Calculated properties

tetragonal AgAu$_2$Te$_4$ [No. 88] by r²SCAN+rVV10 → number of 4d electrons per silver atom in filled states 9.8, silver 4d band centre (filled states only, Fermi level at zero) -4.52 eV, number of 5d electrons per gold atom in filled states 9.5, gold 5d band centre (filled states only, Fermi level at zero) -4.96 eV, number of 5s electrons per tellurium atom in filled states 1.9, tellurium 5s band centre (filled states only, Fermi level at zero) -11.54 eV